## zinc-blende BAs, ε_biax = +2% in the (110) plane, all other strains zero
PET-OMat-S (machine-learned potential) results
wavenumber of the lowest-lying optical phonon at the Brillouin zone centre (negative if imaginary): 652.9 cm⁻¹

## rhombohedral Ga2Al3N3P2 [#160]
PET-OMAD-S (machine-learned potential) results
remark: without LO-TO splitting
top zone-centre optical mode: 708 cm⁻¹

## cubic NiAuTe [#216]
MACE-MPA-0 (machine-learned potential) results
E_form: -0.03 eV atom⁻¹

## SrLaAuSTe2 [Cmcm], +0.8% biaxial strain in the (001) plane
r²SCAN results
lattice constant a: 4.450 Å
unit-cell edge length b: 14.78 Å
c: 10.86 Å
mass per unit volume: 6.609 g/cm^3
mean NN distance: 2.816 Å
distance from gold to the closest atom in its first coordination shell: 2.660 Å

## hexagonal Zr2Ag2AlGa [#187]
RPA@r²SCAN results
remark: doubtful: the cell and its end members may not have kept one structure
mixing energy relative to ZrAgAl and ZrAgGa in the P-6m2 structure: -2.817 meV atom⁻¹

## TiAl3-type TaPd3
DFT-LDA results
wavenumber of the lowest-lying optical phonon at the Brillouin zone centre (negative if imaginary): 135.8 cm⁻¹

## cubic AgBaIrH6 [#216]
HSE results
calculated direct gap Eg,dir: 4.564 eV

## tetragonal TaPt2Ni [#139]
PBEsol+DMFT results
largest local d moment surviving at long times in the paramagnet: 0.082 Bohr magnetons
instantaneous d-shell moment (maximum over sites): 1.015 Bohr magnetons
quasiparticle mass enhancement 1/Z: 1.205

## In6GaAlSb8 [R3m]
PET-OMAD-S (machine-learned potential) results
Voigt–Reuss–Hill shear modulus: 21.58 GPa
VRH Young's modulus: 55.35 GPa
elastic stiffness constant C11: 73.94 GPa
elastic stiffness constant C12: 25.80 GPa
elastic stiffness constant C13: 24.76 GPa
elastic stiffness constant C33: 83.59 GPa

## YOsGe3 [I4mm]
MS2 results
E_form: -0.46 eV atom⁻¹

## orthorhombic Sn3Si2C3 [#42]
r²SCAN results
atomic volume: 17.7 A^3/atom

## tetragonal Ni5SiAs [#123]
PBEsol+SOC results
density of states N(E) averaged over approximately EF ± 0.2 eV: 0.556 states/eV per atom